HSE06 run on Mg4TeSe3 (space group P63mc) (remark: doubtful: it includes the strain energy of another functional's geometry) finished: energy of mixing from MgTe and MgSe in the P63mc structure = 10.70 meV/atom
GGA-PBEsol run on ZnCdAt4 (space group P2221), +1.8% shear strain between [010] and [001] (remark: without LO-TO splitting) finished: top optical phonon = 171 cm-1
PET-OMat-S (machine-learned potential) run on In2Ga2As3Sb (space group P3m1) (remark: without LO-TO splitting) finished: top optical phonon = 233 cm-1
LDA run on InGa4P2As3 (space group R3m) finished: hole mass (harmonic mean over directions) = 0.082 m_e
GGA-PBEsol run on CuSn4 (space group Ccce), +2% strain applied along the [010] axis finished: longest distance from Cu to its first shell of neighbours = 2.772 Å, mean transverse strain = -0.333 %
rVV10 run on NbVN2 (space group P3m1) finished: energy of formation = -0.9 eV/atom
r²SCAN run on LuInSe2 (space group R3m) finished: mean electron mass = 0.41 m_e
EV93 run on Mg6S2Te3Se (space group P1) finished: computed band gap = 3.0 eV